First-principles data

Compound, Space group, Method, Result, experimental value
monoclinic GaNb₃Si₅, "C2, no. 5", r2SCAN, ρ 6.07 g/cm^3; energy relative to the most stable decomposition products 26 meV per atom; energy of cohesion 5.54 eV per atom; Fermi-level density of states 0.21 per eV per atom, -
monoclinic Al₂Mg₂NaSbTe₄, "C2, no. 5", r2SCAN+rVV10, ρ 3.85 g/cm^3; energy relative to the most stable decomposition products 59 meV per atom; energy of cohesion 3.23 eV per atom, -
AgCuBeGeS4, I-4, r2SCAN, ρ 4.29 g/cm^3; energy relative to the most stable decomposition products 17 meV per atom; energy of cohesion 3.84 eV per atom, -
cubic LiSbSe₂, "Fd3̄m, no. 227", r2SCAN+rVV10, ρ 5.20 g/cm^3; energy relative to the most stable decomposition products 10 meV per atom; energy of cohesion 3.15 eV per atom, -
kesterite copper zinc silicon selenide, -, r2SCAN, ρ 5.27 g/cm^3; energy relative to the most stable decomposition products 0 meV per atom; energy of cohesion 3.50 eV per atom, Cu2ZnSiSe4 (Pmn21): density = 5.25 g/cm³
tetragonal HgPPd₅, "P4/mmm, no. 123", r2SCAN, ρ 11.57 g/cm^3; energy relative to the most stable decomposition products -32 meV per atom; energy of cohesion 3.89 eV per atom; Fermi-level density of states 0.35 per eV per atom, -
trigonal BaO₄SiSr, "P3, no. 143", r2SCAN, ρ 4.80 g/cm^3; energy relative to the most stable decomposition products 66 meV per atom; energy of cohesion 6.07 eV per atom, -
orthorhombic BrH₂I, "Pmn2₁, no. 31", r2SCAN+rVV10, ρ 3.48 g/cm^3; energy relative to the most stable decomposition products 9 meV per atom; energy of cohesion 2.03 eV per atom, -
monoclinic O₈Ta₂Te, "P2₁/c, no. 14", r2SCAN, ρ 7.88 g/cm^3; energy relative to the most stable decomposition products 1 meV per atom; energy of cohesion 6.02 eV per atom, -
triclinic BrDyMoO₄, "P1̄, no. 2", r2SCAN+rVV10, ρ 5.56 g/cm^3; energy relative to the most stable decomposition products -17 meV per atom, -
Ba2Ta4Nb3O8S2, I4/mmm, r2SCAN, ρ 8.37 g/cm^3; energy relative to the most stable decomposition products 24 meV per atom; energy of cohesion 6.80 eV per atom; Fermi-level density of states 0.15 per eV per atom, -
hexagonal Ge₃Ti₅, "P6₃/mcm, no. 193", r2SCAN, ρ 5.92 g/cm^3; energy relative to the most stable decomposition products -44 meV per atom; energy of cohesion 5.13 eV per atom; Fermi-level density of states 0.55 per eV per atom, -
AgAu2TaSe4, P-42m, r2SCAN+rVV10, ρ 7.46 g/cm^3; energy relative to the most stable decomposition products 90 meV per atom; energy of cohesion 4.08 eV per atom, -
CaY6ThON7, P4/mmm, r2SCAN+rVV10, ρ 6.42 g/cm^3; energy relative to the most stable decomposition products 27 meV per atom; energy of cohesion 6.58 eV per atom; Fermi-level density of states 0.11 per eV per atom, -
rhombohedral Ag₃Al₄C₂Ta₄, "R3m, no. 160", r2SCAN, ρ 9.86 g/cm^3; energy relative to the most stable decomposition products 42 meV per atom; energy of cohesion 5.76 eV per atom; Fermi-level density of states 0.21 per eV per atom, -
2H-molybdenum ditelluride, "P6₃/mmc, no. 194", optB86b-vdW, ρ 7.67 g/cm^3; energy relative to the most stable decomposition products -78 meV per atom, "density = 7.7 g/cm³ (hexagonal, 298 K)"